Crystal & Symmetry & System & Method & Remark & Result \\
\hline
zircon-type ZrSiO4 & - & La_Zr–V_O pair, charge 0, spin 1/2, about Cs symmetry, nucleus: O with 1 Si at 1.61 Å, 1 Zr at 2.18 Å and 1 La at 2.31 Å, 5.7 Å from the atom with the most spin & HSE06 & this charge is never the stable one & ¹⁷O HFC principal value A_ii (lowest in magnitude) -5.31 MHz; ¹⁷O principal hyperfine coupling constant (middle by magnitude) -5.33 MHz; ¹⁷O A-tensor eigenvalue of largest magnitude -7.45 MHz; core contribution to the ¹⁷O Fermi contact term 0.43 MHz \\
pristine (1-102) face of the α polymorph of Al2O3 & - & ordered monolayer of the amine C4H11N (R-NH2 → RNH2*, R = butyl), 4.11 molecules per nm², 1 per cell & r2SCAN+rVV10 on rev-vdW-DF2 geometries & not checked against measurements & ΔE_rxn per molecule (vs uncoated surface + gas, negative if favourable) -2.10 eV \\
encounter complex of Ru(C6H6) and SiHCl3 en route to the oxidative-addition product RuH(SiCl3)(C6H6) in the gas phase & - & triplet & PW6B95-D3(BJ)//ωB97X-D3(BJ) (ωB97X-V for some structures) & not checked against measurements & H_rel (298 K, separated reactants as zero) -16.5 kJ mol⁻¹ \\
Ga-Zn-O in the amorphous phase (Ga:Zn at. ratio 5:1) & - & O atom (bonded to 3 Ga; 3.06 Å from the defect) at an O vacancy with one H 2.4 Å away (charge -1; as H on metal; the missing O was bonded to 2 Ga and 1 Zn; the metals nearest to the vacant site are Ga at 1.5 Å, Zn at 1.7 Å, Ga at 2.1 Å, Ga at 2.6 Å and Ga at 2.9 Å) & r2SCAN & not checked against measurements; a learned potential made the glass; metals trap two of the electrons; without the cell's charged background, about 0.2 eV higher per unit of positive charge; with the core hole its sign may differ & ΔE_B(O 1s, initial state) with respect to the pristine-film O average 0.23 eV; initial-state O 1s core-level shift (CLS) from the same atom's binding energy in the pristine structure -0.43 eV \\
gas-phase dissociation TiCl4(py)⁻ → TiCl3(py) + Cl⁻ & - & py: pyridine & ωB97M-V//ωB97X-D3(BJ) & not checked against measurements; far from the other functionals & 0 K dissociation energy 2.04 eV \\
TiF4* ⟶ TiF3* + F* on a 15.0 nm⁻² F-precovered, Al-terminated Al3Ti(110) surface & - & 1.4 nm² cell & rev-vdW-DF2 & this method missed its lab check on clean surfaces' barriers; the surface itself rearranges; an adsorbed state may be short-lived; the layer has a lower arrangement that the search missed; the layer rearranges into a higher form than its reference, and a lower one may exist; may include a further rebuilding of the surface; a lower path, on which other bonds change too, may exist; only an estimate, as no saddle converged & forward barrier E_a,fwd, referenced to the adsorbed reactant 2.56 eV \\
Ga-Zn-O in the amorphous phase (Ga:Zn at. ratio 1:2) & - & O atom (bonded to 2 Ga and 1 Zn; 2.77 Å from the defect) at an O vacancy (charge 0; the missing O was bonded to 1 Ga and 3 Zn; nearest metals Zn at 1.4 Å, Ga at 1.7 Å, Zn at 2.5 Å, Zn at 2.7 Å and Zn at 2.8 Å) & HSE06 on r2SCAN geometries & such values missed their lab check; a learned potential made the glass & ¹⁷O QCC (C_Q) 4.19 MHz \\
SiO2(101) (α-cristobalite, 4.9 single silanols/nm²) & - & band of the bend of CH bonded to two C and Ir (the 2nd highest in wavenumber of 8 such; 2 modes per cell) at the reacting site after the step O-H* + Ir(EtCp)(cod) → O-Ir(cod)* + EtCpH (cod = 1,5-cyclooctadiene), 1.6 nm² cell & r2SCAN+rVV10 & such values missed their lab check in r2SCAN+rVV10; the product may have lower forms & harmonic band position averaged over modes with intensities as weights 1380 cm^-1 \\
ordered Hf0.5Zr0.5O2 & Pc, No. 7 & Rh_Hf, polar orthorhombic phase, Hf and Zr in alternate (001) planes, charge 0, spin 1/2, about C1 symmetry, nucleus: Zr with 7 O at 2.08 to 2.30 Å, 3.65 Å from the atom with the most spin & HSE06 & hardly checked against measurements for such a metal; the isotropic part lacks core polarization & b(⁹¹Zr) (axial hf coupling, A∥ = a + 2b) -1.56 MHz \\
N at the coincidence interface of Mo(001) with TiN(001) & - & one solute atom per 0.79 nm², matched at 8:9 surface cells, rotated by 45°, TiN strained by -0.7% and -0.7% & r2SCAN & not checked against measurements; an idealized interface, with no sites tried inside the TiN & surface segregation energy of an interstitial solute from bulk Mo onto the TiN fracture surface (< 0 when bound) 0.28 eV \\
pre-reaction complex of the gas-phase ligand exchange PtH(CH3)(CO)2 + AlH3 → PtH2(CO)2 + AlH2(CH3) & - & singlet & r2SCAN-D4//ωB97X-D3(BJ) & not checked against measurements & H_rel (298 K, separated reactants as zero) -47.1 kJ mol⁻¹ \\
alpha-germanium & - & C_Ge–S_Ge pair, at the measured lattice, charge 0, atom: Ge with 1 C at 1.94 Å and 3 Ge at 2.46 to 2.51 Å, 1.9 Å from the defect & HSE06 ΔSCF on r2SCAN geometries & such values missed their lab check; one k-point can split like atoms by about 0.3 eV & ΔBE(Ge 2p) vs. defect-free bulk 0.00 eV \\
In-Zn-O in the amorphous phase (In:Zn at. ratio 1:5) & - & O atom (bonded to 2 In and 3 Zn; 3.96 Å from the defect) at an O vacancy (charge +2; the missing O was bonded to 2 In and 2 Zn; nearest metals In at 2.4 Å, In at 2.5 Å, Zn at 2.6 Å, Zn at 2.6 Å and Zn at 3.4 Å) & HSE06 on r2SCAN geometries & such values missed their lab check; a learned potential made the glass & ¹⁷O QCC (C_Q) -1.10 MHz \\
silicon carbide & F-43m, No. 216 & in shear on (001) along [100], other stresses relaxed & r2SCAN & past the peak, where the crystal may have given way & change in volume when sheared to 36.8% strain -7.7 % \\
In-Ga-O in the amorphous phase (In:Ga at. ratio 3:1) & - & In atom (bonded to 4 O; to 5 O without the defect; 4.00 Å from the defect) at interstitial H (charge -1; as a hydroxyl; nearest metals In at 2.6 Å, In at 2.6 Å, In at 2.9 Å, In at 3.2 Å and In at 3.5 Å) & r2SCAN & such values missed their lab check, which had only other elements; a learned potential made the glass; metals trap two of the electrons, and in HSE06 such forms are almost never as stable as charge +1; the sign means little, as η is near 1 & ¹¹⁵In quadrupolar coupling constant C_Q 283 MHz; electric-field-gradient (EFG) asymmetry η 0.93 \\
interstitial Re inside the layer in free-standing monolayer 2H-WSe2 & - & - & r2SCAN+rVV10 & its charges may be different centres & stable charge state at midgap Fermi level 0.00 e \\
nickel monosilicide & Pnma, No. 62 & Zr randomly substituted for Si, 6.2 per 100 lattice sites, or 12% of the Si sites & PBEsol & many defects may have changed form on relaxing; a cell changed shape, which a film might not allow & DOS at E_F 0.34 states/(eV atom) \\
decomposition of (CH3)3CNH2* to CH3C(CH2)(CH3)NH2* + H* on the (0001) surface of ruthenium precovered with ethylbenzene at 1.3 molecules per square nanometer & - & 1.59 nm² cell, PhEt: ethylbenzene & rev-vdW-DF2 & this method missed its lab check on clean surfaces' barriers; any barrier to entering the layer is left out & transition-state energy relative to the gas-phase reactant -0.52 eV \\
amorphous HfO2 on amorphous In3GaZn2O8 & - & O atom (bonded to 1 Zn at 1.98 Å and 3 Hf at 2.06 to 2.55 Å; 2.1 Å from the defect's centre; 1.8 Å into the amorphous HfO2 from the interface) at an O vacancy (charge 0; 0.1 Å into the amorphous HfO2 from the interface) in a stack & r2SCAN ΔSCF on HSE06 geometries & atoms' shifts narrowly missed their lab check; one small model of the interface & O 1s core-level shift (CLS) referenced to the same atom in the defect-free cell 0.11 eV \\
one Au atom adsorbed on the Co(0001) slab with an applied equibiaxial tensile strain of 1.5% & - & - & r2SCAN+rVV10 & this method missed its lab check on metal adatoms & adatom adsorption energy, E_ads = E(slab+atom) − E(slab) − E(atom) -3.620 eV \\
diffusion of the interstitial N along the coincidence interface of tetragonal WSi2(110) with N-terminated TiN(111) & - & matched at 4:9 surface cells, rotated by 0.2°, TiN strained by 1.2% and 0.4% & RPBE & the same calculation in r2SCAN missed its lab check; an idealized interface; some host atoms leave their sites in the lowest form & migration energy along [-111] 1.62 eV; migration energy barrier for the in-plane direction perpendicular to [-111] 2.03 eV; minimum migration barrier over directions, relative to the bulk value 0.81 eV; migration barrier in the easiest direction minus the bulk's, plus the segregation energy -2.49 eV \\
β-phase Si3N4 (0001) surface functionalized with NH2 at 6.0 groups/nm² and NH at 6.0 groups/nm² & - & etch step (*N)2(*NH)Ge(NH2) + HCl(g) → (*N)2(*NH)GeCl + NH3(g) (HCl replacing NH2; Ge in place of the reacting Si atom), 1.50 nm² cell & r2SCAN+rVV10 & - & ZPE(separated products) − ZPE(separated reactants) 0.06 eV \\
gaseous SbCl3(PMe3) & - & name: trichloro(trimethylphosphine)antimony & r2SCAN-D4//ωB97X-D3(BJ) & not checked against measurements & vertical ionization energy 8.63 eV; adiabatic IE to a weakly bound cationic complex of fragments 7.67 eV; adiabatic EA 1.44 eV; vertical photodetachment energy of the anion 2.44 eV \\
Cl loss from SiH2Cl2* to give SiH2Cl* and Cl* on the Si-terminated (10-12) facet of TaSi2 already carrying 17.7 Ta adatoms per nm² & - & 1.53 nm² cell & optB88-vdW//rev-vdW-DF2 & the same calculation in rev-vdW-DF2 missed its lab check on clean surfaces' barriers; the surface itself rearranges; an adsorbed state may be short-lived; it may split as it lands; the layer has a lower arrangement that the search missed; further bonds break past the saddle & forward barrier E_a,fwd, referenced to the adsorbed reactant 0.01 eV \\